Calculated properties

r2SCAN predicts that Al$_3$Ta$_2$Zr$_4$C$_3$ (C2/c) has a theoretical electronic band gap E$_g$ with SOC included of 0.00 eV.

r2SCAN+rVV10 predicts that Ba2AgSb3 (Fmmm) has a theoretical electronic band gap E$_g$ with SOC included of 0.00 eV.